Calculated properties

Calculations on TaNb₄Se₂S₂ (C2/m) with r2SCAN+rVV10 yield a mean atomic volume of 17.8 Å3/atom.
With r2SCAN+rVV10, we obtain for CoHF₃ (P2₁/c) a mean atomic volume of 10.2 Å3/atom.
With r2SCAN, we obtain for the dilute limit of Dy doping in Ti₂SiC MAX phase an enthalpy of dissolution per Dy atom of 0.00 eV, a Dy solution enthalpy at saturation of 1.72 eV and a lattice volume change per dissolved dysprosium atom of 12.1 Å^3.
Calculations on TiGeSi(130) (Cmcm) with r2SCAN yield a workfunction of 4.26 eV.